When YCu2F6 [C2/m, monoclinic] is calculated with r2SCAN+U, the 4d-projected electron count per Y site in the occupied bands is 0.9, the mean energy of the filled yttrium 4d states measured from the Fermi level is -6.76 eV, the 3d-projected electron count per Cu site in the occupied bands is 9.5, the mean energy of the filled copper 3d states measured from the Fermi level is -3.00 eV, the 2p-projected electron count per F site in the occupied bands is 5.7 and the mean energy of the filled fluorine 2p states measured from the Fermi level is -6.02 eV.
We ran r²SCAN on SrHgO2 [R-3m, rhombohedral] and found that its 5d-projected electron count per Hg site in the occupied bands is 9.6, its occupied Hg 5d band center relative to the valence band maximum is -6.11 eV, its 2p-projected electron count per O site in the occupied bands is 5.2 and its occupied O 2p band center relative to the valence band maximum is -1.43 eV.
We ran r2SCAN+U+rVV10 on Tl2InVBr6 [P-1, triclinic] and found that its 3d-projected electron count per V site in the occupied bands is 3.5, its occupied V 3d band center relative to the valence band maximum is -2.19 eV, its 4p-projected electron count per Br site in the occupied bands is 5.4 and its occupied Br 4p band center relative to the valence band maximum is -2.54 eV.
When Co6ZnGa5 [Cmmm] is calculated with r²SCAN, the 3d-projected electron count per Co site in the occupied bands is 8.0, the mean energy of the filled cobalt 3d states measured from the Fermi level is -1.84 eV, the 3d-projected electron count per Zn site in the occupied bands is 9.9, the mean energy of the filled zinc 3d states measured from the Fermi level is -7.48 eV, the 4s-projected electron count per Ga site in the occupied bands is 1.1 and the mean energy of the filled gallium 4s states measured from the Fermi level is -7.73 eV.